RPBE//r2SCAN+rVV10 gives the etch reaction LaCl3(s) + HCOOH(g) → LaCl2(HCOO)(g) + HCl(g) of LaCl3 (bulk) (P63/m) (remark: only r2SCAN+rVV10 has a lab check's verdict) an overall reaction energy per atom removed of 1.37 eV. ωB97M-V/SMD//B3LYP-D4 gives the aqueous cleavage of the Si-C bond of SiF3-CH2SiH3 (a cluster model of SiC or SiCO) by water (helped by NH3) (with 3 extra explicit water molecules and 1 M etchant, via an associative route) (remark: this method missed its lab check) a Gibbs free energy of the reactant complex relative to the separated reactants at 25 °C of 31.2 kJ mol⁻¹, a Gibbs free energy difference ΔG at 25 °C of transition state 1 (Si-O formation accompanied by H transfer) with respect to the sum of the isolated reactants of 32.1 kJ mol⁻¹, a Gibbs free energy of the intermediate (adduct) relative to the separated reactants at 25 °C of -17.9 kJ mol⁻¹, a G(TS2) − G(separated reactants), Si–O forming, Si–C breaking, H transfer, 25 °C of 117.2 kJ mol⁻¹ and a ΔG_PC relative to isolated reactants (T = 25 °C) of -113.8 kJ mol⁻¹. rev-vdW-DF2 gives an ordered monolayer of the phosphonic acid C12H24F3O3P (R-PO(OH)2 → RPO3H* + H*, R = 12,12,12-trifluorododecyl, H* on a surface anion) on bare AlN(10-10) (4.32 molecules per nm², 2 per cell) (remark: this kind of calculation missed its lab check; protons moved, so the layer isn't quite the equation's product; the molecules pull a cation off the surface, and may etch it) a ML thickness (top atom of uncoated substrate to top atom of film, leaving out H) of 16.2 Å. hybrid DFT (HSE06) gives a complex of a Si-on-Zr substitution and a missing O atom in monoclinic zirconia (charge -1, spin 1/2, on the O site with 3 Zr at a mean 2.09 Å, about C1 symmetry, nucleus: Zr with 7 O at 2.04 to 2.29 Å, 3.41 Å from the atom with the most spin) (remark: the isotropic part lacks core polarization) a ⁹¹Zr anisotropic hyperfine coupling constant b (A∥ = a + 2b) of -0.98 MHz. hybrid DFT (HSE06) predicts that a complex of a La-on-Hf substitution and a missing O atom in o-hafnium oxide (No. 29) (charge 0, spin 1/2, on the O site with 3 Hf at a mean 2.10 Å, about C1 symmetry, nucleus: Hf with 7 O at 2.02 to 2.26 Å, 3.5 Å from the atom with the most spin) (remark: the electron may be partly the host's own) has a net spin within the atom's Voronoi cell of 0.007 electrons, a s contribution to the site's PAW-sphere spin magnetisation of 0.001 electrons and a d-orbital spin population in the atom's PAW sphere of 0.005 electrons. DFT (r2SCAN) predicts that an O atom (bonded to 3 In and 1 Zn; 3.00 Å from the defect) at two interstitial H from a split H2 (charge 0; as one H on metal and a hydroxyl; the metals nearest to either H are Zn at 1.7 Å, Zn at 2.0 Å, In at 2.5 Å, In at 2.6 Å and In at 2.6 Å) in amorphous In-Ga-Zn oxide (In:Ga:Zn = 5:1:3) (remark: not checked against measurements; a learned potential made the glass; with the core hole its sign may differ) has an initial-state O 1s binding energy relative to the average for oxygen in the defect-free film of -0.04 eV and an initial-state oxygen 1s core-electron binding energy minus that of the same atom without the defect of -0.08 eV. DFT (r2SCAN) gives a complex of a Be-on-Al substitution and H in an interstitial position in aluminum arsenide (AlAs) (C3v-symmetric defect, net charge 0) a d(H–As) at the defect (64-atom host supercell, 1 k-point) of 1.526 Å, a d(Be–H) at the defect (64-atom host supercell, 1 k-point) of 1.783 Å and a net spin magnetic moment of 0 μB. r2SCAN+rVV10 predicts that a Si dangling bond (backed by two Si and one Ge, a model of the Pb1 centre) near the interface of SiO2 layer on Si0.75Ge0.25(001) strained to match silicon in-plane (1.0 Å into the Si0.75Ge0.25 from interface 1, total charge 0, reaction: Si• + NH3 → Si-NH2 + H) (remark: one path at one site in one model; the bonds that change differ from those named; the released atom ends up bonded, not free; not checked against measurements) has an E_a,fwd of 1.69 eV.